[r2SCAN ΔSCF on r2SCAN+rVV10 geometries] hydroxylated m-ZrO₂(1̄11) at a bridging OH coverage of 4.5 nm⁻², N atom (in C11H24HfN3; bonded to 2 C and Hf; N-C 1.44 to 1.45 Å, N-Hf 2.04 Å) of reacted HfCp(NMe2)3 (turned into C11H24HfN3 (with H from the slab, on O)), coverage 0.75 per nm² (remark: not checked against measurements; other products may be lower): N 1s BE shift with respect to N attached to 2 C and one Hf in the free CpHf(NMe2)3 molecule = -0.27 eV, ΔBE_initial(N 1s) vs. N bonded to 2 C and Hf in HfCp(NMe2)3(g) = 0.63 eV, relaxation contribution to the N 1s XPS chemical shift relative to nitrogen bonded to 2 C and one Hf in gas-phase tris(dimethylamido)cyclopentadienylhafnium = -0.90 eV
[r2SCAN + harmonic transition-state theory] V_O near the a-SiO₂/a-InGaZnO₄ interface, model 2, 1.8 Å into the amorphous SiO2 from interface 1, total charge 0, reaction: Si-Si + H2 → Si-H + H-Si (remark: one path at one site in one model; only H's modes are counted; no tunnelling; not checked against measurements): forward H/D kinetic isotope effect at 125 °C = 2.0, forward H/D kinetic isotope effect at 400 °C = 2.0, KIE (k_H/k_D) of the reverse reaction at 125 °C = 2.8, KIE (k_H/k_D) of the reverse reaction at 400 °C = 2.0
[r2SCAN meta-GGA] amorphous Ga₂O₃, O atom (bonded to 3 Ga; 3.24 Å from the defect) at an O vacancy (charge 0; the missing O was bonded to 3 Ga; nearest metals Ga at 1.5 Å, Ga at 1.7 Å, Ga at 2.2 Å, Ga at 3.3 Å and Ga at 3.5 Å) (remark: not checked against measurements; a learned potential made the glass; with the core hole its sign may differ): ΔE_B(O 1s, initial state) with respect to the pristine-film O average = 0.38 eV, change in the atom's initial-state O 1s binding energy on introducing the defect = -0.04 eV
[HSE06 on r2SCAN geometries] low-density amorphous structure of InGaZnO₄ at 4.75 grams per cubic centimetre, Ga atom (bonded to 4 O at 1.81 to 1.93 Å), defect-free, quenched sample 4 (remark: such values missed their lab check; a learned potential made the glass): nuclear quadrupole coupling constant C_Q of ⁷¹Ga = 27.8 MHz
[r2SCAN+rVV10] anatase TiO2 with 1 Ba for Ti and 2 interstitial H in 8 formula units, lowest arrangement found, stress-free, space group Cm (remark: not checked against measurements): O contribution to the valence band maximum = 0.96, Ti contribution to the conduction band minimum = 0.97
[HSE06 hybrid DFT] GaAl7N8 in Cm, Fe on Ga's site, an ordered alloy (remark: this method missed its lab check): maximum stable charge state, q_max = 1 e, lowest stable defect charge state = -1 e
[dielectric-dependent range-separated hybrid r2SCAN] Se-substitutional O in freestanding ML 1T-PtSe₂ (remark: such values missed their lab check): trap level E_t − E_v (0/-1) = 2.36 eV, trap depth E_c − E_t (0/-1) = 0.11 eV, ε(0/-1) vs. vacuum = -4.08 eV
[r2SCAN-D4/SMD//B3LYP-D4] HF₂⁻-induced splitting of SiH₂(OH)-Ge(SiH₃)₃ (SiGe model cluster) at its Si–Ge bond under aqueous conditions, 3 further explicit waters, etchant at 1 mol/L, associative path (remark: this method missed its lab check; the change with temperature is unreliable; rough, as its top isn't a saddle; ωB97M-V's barriers for Ge and SiGe are far above those from measured etch rates): log₁₀(k_TST/s⁻¹) per bond (80 °C, [etchant] = 1 M) = 1.9
[r2SCAN+rVV10//rev-vdW-DF2] solid Ti(C9H7)(NMe2)Cl2 (C9H7 has SMILES c1cc[c-]2cccc2c1), molecular crystal, space group P212121, 4 formula units per primitive cell (remark: the same calculation in rev-vdW-DF2 missed its lab check on differences between like compounds): ΔE_sub (static, no vibrations) = 123.5 kJ/mol, estimated sublimation enthalpy ΔH_sub at 298 K (static ΔE_sub − 2RT) = 118.5 kJ/mol
[B2GP-PLYP-D3(BJ)//ωB97X-D3(BJ)] the gas-phase dissociative ionization e⁻ + NbH4 → NbH3 + H⁺ + 2 e⁻ (remark: not checked against measurements; a structure keeps a stray imaginary mode): thermodynamic energy threshold E_thr at 0 K = 16.28 eV
[transition-state theory on rev-vdW-DF2//r2SCAN+rVV10] bare W(110), reaction Mo(CO)6 → Mo(CO)5* + CO* at a full inhibitor layer of thiophene (bound by thiophene → C4H4S*; 2.7 per nm²), less one molecule per cell,, 1.48 nm² cell, gas at 10 Pa (remark: not checked against measurements; an upper limit; with estimated vibrations): log10 of the probability of reaction per gas-surface collision at 250 °C = 0.0
[optB88-vdW//rev-vdW-DF2] CH₂C(CH₂)NH adsorbed on the (111) facet of NiSi₂ with Si as the terminating layer (remark: the same calculation in rev-vdW-DF2 missed its lab check): formation energy w.r.t. CH₄(g) + NH₃(g) + H₂(g) = 2.05 eV
[non-spin-polarized r2SCAN+rVV10//rev-vdW-DF2] C₂H₅(ads) → CH₃CH(ads) + H(ads) on IrSi(011) (remark: the same calculation in rev-vdW-DF2 missed its lab check; these minima needn't be the lowest): E_a,fwd (from the adjacent pre-TS minimum) = 0.987 eV, reverse barrier from the local minimum just after the transition state = 0.159 eV
[DFT (PBEsol)] wurtzite GaN doped with Mg on 6.25% of cation sites and charge-compensated by vacancies on 2.08% of the N sites, stress-free, one quasi-random Ga45Mg3N47 cell, uniform polarization reversal through the layered hexagonal structure (remark: not checked against measurements): activation barrier for ferroelectric switching = 400.7 meV per formula unit, ΔE(reversed − initial), same dopant site occupancy = -1.0 meV per formula unit
[r2SCAN with HSE06 band edges] rutile MgF2 in P42/mnm, interstitial P (remark: a lower state may be missing; an unsure finite-size correction): ZPL energy for electron capture by the +2 charge state = 4.89 eV, relaxation energy for electron capture in charge state +2 = 2.41 eV, average phonon energy ⟨ħω⟩ for electron trapping at a defect of charge +2 = 54 meV, lower-bound Huang-Rhys factor for capture of an electron by the defect with charge +2 = 45.0, configuration-coordinate crossing-point barrier for electron capture by the +2 charge state = 0.64 eV, emission bandwidth at 300 K for electron capture by a center of charge +2 = 0.96 eV
[r2SCAN with semicore states] a-InGaO (In:Ga = 3:1), In atom (bonded to 7 O at 2.11 to 2.60 Å), defect-free, quenched sample 1 (remark: such values missed their lab check, which had only other elements; a learned potential made the glass): nuclear quadrupole interaction constant C_Q(¹¹⁵In) = -174 MHz
[CCSD(T)//PBE0-D3(BJ)] gas-phase reaction SiCl3(NiPr2) → SiHCl3 + iPrN=CMe2 (remark: not checked against measurements): ΔH‡ (298 K), one step = 280.1 kJ/mol
[r2SCAN+rVV10] Al₀.₇₅Sc₀.₂₅N (wurtzite), Y content 8.33% of cation sites, (0001) film at -1% biaxial strain, one quasi-random Al32Sc12Y4N48 cell: mean Born effective charge of aluminum at right angles to the c axis = 2.62 e, mean Z*_zz of Al (z ∥ c) = 2.72 e, mean Born effective charge of yttrium at right angles to the c axis = 3.22 e, mean Z*_zz of Y (z ∥ c) = 3.32 e, mean Born effective charge of scandium at right angles to the c axis = 3.03 e, mean Z*_zz of Sc (z ∥ c) = 3.26 e
[PW6B95-D3(BJ)//ωB97X-D3(BJ)] reactant complex of the gas-phase abstraction Al(CH3CH(CH3)O)(CH3)2 + CH3 → Al(CH3CH(CH3)O)(CH2)(CH3) + CH4, doublet (remark: not checked against measurements): ΔH_298 with respect to the isolated reactants = -28.2 kJ/mol
[PBE0-D4//rev-vdW-DF2] the sublimation Ga2I6(s) → Ga2I6(g), molecular crystal, space group P21/c, 2 formula units per primitive cell (remark: the same calculation in rev-vdW-DF2 missed its lab check on differences between like compounds): ΔE_sub (static, no vibrations) = 158.6 kJ/mol, enthalpy of sublimation at 298 K = 153.6 kJ/mol, D4 dispersion contribution to the static sublimation energy = 166.3 kJ/mol
[ωB97X-D3(BJ)] gaseous Ru(EtCp)Et(CO)2⁻, doublet, anion of: dicarbonyl(ethyl)(ethylcyclopentadienyl)ruthenium: vibrational zero-point energy = 6.027 eV
[PBEsol on HSE06 geometries] amorphous HfO₂ film on amorphous InGa₃Zn₂O₈, model's only O atom bonded to three Hf and one Ga in the amorphous HfO2 in a stack (remark: atoms' shifts narrowly missed their lab check; one small model of the interface; includes this model's interface dipole): initial-state ΔE_B(O 1s) relative to the mean E_B inside amorphous InGa₃Zn₂O₈ = -0.08 eV
[scalar-relativistic r2SCAN] isolated neutral P–Ni atom pair, lowest electronic state found, relative to the separate atoms (remark: not checked against measurements): interatomic potential at 1.8 Å = -2.190 eV
[scalar-relativistic r2SCAN] isolated neutral Ru–Os atom pair, lowest electronic state found, spin-unrestricted (remark: spin-contaminated, so the true ground state's may differ): number of unpaired electrons (n_α − n_β) at r = 0.4 Å = 2, number of unpaired electrons (n_α − n_β) at r = 0.8 Å = 4
[PBEsol (partly with r2SCAN force constants) + T-matrix and Boltzmann transport] c-indium oxide, Al atom occupying an In lattice site (Al(In)), S6-symmetric In site, charge +2, no free-carrier scattering, 1e20 defects/cm³ (remark: the same calculation in r2SCAN missed its lab check on dopants that give free carriers; rough, as an atom is too loosely held to be harmonic): κ_L (300 K, defect mass perturbation only) = 12.3 W/(m K)
[scalar-relativistic r2SCAN] isolated neutral N–Kr atom pair, lowest electronic state found, spin-unrestricted: number of unpaired electrons (n_α − n_β) at r = 3 Å = 3, number of unpaired electrons (n_α − n_β) at r = 3.25 Å = 3
[transition-state theory on r2SCAN+rVV10] otherwise clean Ge(001)-2×1, strained by −1.5% in its plane, reaction Cl* + H* → HCl(g) (recombinative desorption) at neighbouring atoms of two dimers in one row (Ge-Cl and Ge-H), 2.48 nm² cell (remark: this method missed its lab check on barriers; the products lie above the transition state): log10[k(300 °C)/s⁻¹] = 1.4, log10[k(400 °C)/s⁻¹] = 3.1, log10[k(500 °C)/s⁻¹] = 4.4
[ωB97M-V//ωB97X-D3(BJ)] gas-phase dissociation Rh(MeCp)(C4H6)⁺ → Rh(C4H6)⁺ + MeCp, ligand: butadiene (remark: not checked against measurements): dissociation energy D_0 = 3.79 eV
[CCSD(T)//PBE0-D3(BJ)] the gas-phase reaction ZnCl(NEtMe) → ZnCl + NEtMe (remark: not checked against measurements): enthalpy of bond dissociation at 298 K = 306.4 kJ/mol
[rev-vdW-DF2] CH₃CH(CH₃)NCCH₂ adsorbed on the Al/Ni termination of NiAl(110) (remark: this method missed its lab check): E_ads (negative if bound) = -1.86 eV, formation energy w.r.t. CH₄(g) + NH₃(g) + H₂(g) = 4.30 eV
[r2SCAN + T-matrix and Boltzmann transport] B3 aluminum phosphide, Mg atom occupying an Al lattice site (Mg(Al)), charge -1, no free-carrier scattering, 1e20 defects/cm³, 300 K, relaxation-time approximation (remark: this method missed its lab check on dopants that give free carriers; the defect's scattering is probably a little low): ν at 50% cumulative κ_L = 2.7 THz, phonon mean free path (MFP) at which cumulative κ reaches 50% of the total = 270 nm
[r2SCAN ΔSCF on r2SCAN+rVV10 geometries] Si(100)-(2×1), with one OH and one H on each dimer, and every OH on the same side of the row, surface Si atom (bonded to H and 2 Si, and to C of the adsorbate; 1.4 Å below the adsorbate-free surface's top heavy atom) beside reacted EtCOOH (inserted into a surface Si-Si bond), coverage 0.85 per nm² (remark: other products may be lower): BE(Si 2p3/2) relative to E_vac of the surface prior to adsorption (single-line experimental calibration) = 104.06 eV, Si 2p3/2 binding energy shift relative to the substrate peak = 0.49 eV, Si 2p3/2 initial-state shift vs. the substrate line = 0.06 eV, final-state component of the Si 2p3/2 CLS (referenced to the substrate line) = 0.43 eV